HCOOH* → COOH* + H* on Ru(0001) with 1.3 nm⁻² of preadsorbed 1,3-cyclohexadiene, 1.59 nm² cell, chd: 1,3-cyclohexadiene by r2SCAN+rVV10//rev-vdW-DF2 (remark: the same calculation in rev-vdW-DF2 missed its lab check on clean surfaces' barriers; the search may have missed a lower arrangement of the layer; the clean surface's cell may differ in width) → ΔΔE_TS (covered − clean, each vs. gas phase) 0.03 eV
the reaction (CH3)3CNH2* → (CH3)3CNH* + H* on Mo(110) precovered with 2.9 (CH3)3CN per nm², 1.75 nm² cell by RPBE//rev-vdW-DF2 (remark: the clean surface's cell may differ in width) → ΔΔE_TS (covered − clean, each vs. gas phase) 1.88 eV